PBEsol ΔSCF on r²SCAN+rVV10 geometries run on Si0.5Ge0.5(100)-(2×1), with one H on each dimer atom, Cl atom (in Cl3In; bonded to In; one of 2 alike) of reacted InCl3 (inserted into a surface Ge-Si bond), coverage 0.82 per nm² (remark: its lab check passed, but had no case like this; one random arrangement of the alloy; other products may be lower) finished: BE(Cl 2p3/2) relative to E_vac of the surface prior to adsorption (single-line experimental calibration) = 202.71 eV
r²SCAN on HSE06 geometries run on BN (F-43m), carbon at the boron position adjacent to a vacancy on the boron sublattice, charge 0, spin 1, about Cs symmetry, nucleus: B with 4 N at 1.51 to 1.60 Å, 4.01 Å from the atom with the most spin, mean of 2 alike finished: ¹¹B nuclear quadrupole coupling eQV_zz/h = -0.72 MHz, Voronoi spin population of the atom = -0.004 electrons